First-principles data

r2SCAN+rVV10 run on Hg2TlF in Pmmn finished: electron mass (along a) = 0.13 m_e, electron mass (along b) = 0.54 m_e, electron mass (along c) = 1.5 m_e
r2SCAN+rVV10 run on Nb2Br8Cl in P-1 finished: electron mass (at 4° from [1−11]) = 0.70 m_e, electron mass (along [1−1−1]) = 4.1 m_e
r2SCAN meta-GGA run on Bi6SeO12 in R-3 finished: electron mass (in the ab plane) = 3.9 m_e, electron mass (along c) = 0.51 m_e
r2SCAN+rVV10 run on Rb2K3NaCl6 in C2/m finished: electron mass (at 13° from the normal to the ab plane) = 0.44 m_e, electron mass (across that direction) = 0.45 m_e
r2SCAN+rVV10 run on Y6NiI10 in P-1 finished: electron mass (at 13° from [11−1]) = 0.63 m_e, electron mass (at 19° from [1−10]) = 0.67 m_e, electron mass (at 22° from [111]) = 1.3 m_e
r2SCAN meta-GGA run on Mg2GaSbO6 in R3 finished: electron mass (in the ab plane) = 0.38 m_e, electron mass (along c) = 0.34 m_e
r2SCAN+rVV10 run on K2In3GaBr6 in C2/m finished: electron mass (along b) = 0.32 m_e, electron mass (along c) = 0.34 m_e, electron mass (normal to the bc plane) = 1.4 m_e
r2SCAN meta-GGA run on CsRuH2F8 in C2/m finished: electron mass (along a) = 31 m_e